Within PBEsol, AlMgMn (space group Pmmm) is found to have a near-Fermi-level density of states (DOS, window half-width ≈ 0.4 eV) of 0.800 states/eV per atom, a spin polarization near E_F of -51.62 %, an ω_max(Γ) of the simulation cell of 389.7 cm⁻¹ and a maximum site-projected spin moment of 2.489 Bohr magnetons.
Y3Zn2Ga (space group C2/m) was studied in r2SCAN, where its near-Fermi-level density of states (DOS, window half-width ≈ 0.4 eV) equals 0.669 states/eV per atom.
tetragonal Heusler FeRh₂Sn was studied in HSE06, where its near-Fermi-level density of states (DOS, window half-width ≈ 0.4 eV) equals 0.233 states/eV per atom, its spin polarization near E_F equals -8.88 % and its maximum site-projected spin moment equals 3.620 Bohr magnetons.
Within HSE06, BiNi₃ (space group Fmmm) (remark: doubtful: it relaxed to a cell whose proportions differ from the given one's by over 8%) is found to have a near-Fermi-level density of states (DOS, window half-width ≈ 0.4 eV) of 0.508 states/eV per atom and an ω_max(Γ) of the simulation cell of 228.9 cm⁻¹.
IrPt4 (space group I4/m) was studied in r2SCAN+SOC, where its near-Fermi-level density of states (DOS, window half-width ≈ 0.4 eV) equals 1.307 states/eV per atom.
Within rVV10, MoS₈SnW₂ (space group P3m1) is found to have a near-Fermi-level density of states (DOS, window half-width ≈ 0.4 eV) of 0.086 states/eV per atom, a G_VRH of 22.23 GPa, an E_Hill of 58.69 GPa, an elastic modulus C11 of 188.5 GPa, an elastic modulus C12 of 55.66 GPa and an elastic modulus C13 of 12.85 GPa.
Au₇RhTi₄ (space group C2/m) was studied in PBEsol+SOC, where its near-Fermi-level density of states (DOS, window half-width ≈ 0.4 eV) equals 1.008 states/eV per atom, its maximum site-projected spin moment equals 0.742 Bohr magnetons and its maximum absolute site-resolved orbital moment m_orb equals 0.008 Bohr magnetons.
Within PBEsol, Ca3MgCuAg (space group I4/mmm) is found to have a near-Fermi-level density of states (DOS, window half-width ≈ 0.4 eV) of 0.725 states/eV per atom, a G_VRH of 16.15 GPa, an E_Hill of 41.88 GPa, an ω_max(Γ) of the simulation cell of 204.2 cm⁻¹, a formation energy referenced to the P4/mmm phases of Ca₃MgAg₂ and Ca₃MgCu₂ of 7.137 meV atom⁻¹ and a Poisson's ratio (Voigt–Reuss–Hill average) of 0.297.
Within r2SCAN, GeNiSn (space group F4̄3m) (remark: doubtful) is found to have a near-Fermi-level density of states (DOS, window half-width ≈ 0.4 eV) of 0.328 states/eV per atom.
Rh₁₀ScZr (space group C2/m) (-2.25% uniaxial strain along [100]) was studied in r2SCAN+SOC, where its near-Fermi-level density of states (DOS, window half-width ≈ 0.4 eV) equals 1.068 states/eV per atom, its energy difference ΔE with respect to the unstrained lattice equals 5.112 meV atom⁻¹ and its uniaxial stress σ (positive in tension) equals -4.968 GPa.
Within AM05, Cr₂MoRu (space group R3̄m) is found to have a near-Fermi-level density of states (DOS, window half-width ≈ 0.4 eV) of 1.584 states/eV per atom.
MgAlB4 (space group P6/mmm) (1 + 1 superlattice) was studied in HISS, where its near-Fermi-level density of states (DOS, window half-width ≈ 0.4 eV) equals 0.077 states/eV per atom.